Calculated properties

With ωB97M-V/SMD//B3LYP-D4 with no outer waters, we obtain for aqueous [SnCl3(OH)3]²⁻ (octahedral, singlet) a lowest Wiberg bond order from Sn to Cl of 0.51, a highest Wiberg bond order from Sn to Cl of 0.54, a lowest Wiberg bond order from Sn to hydroxide of 0.53 and a highest Wiberg bond order from Sn to hydroxide of 0.56.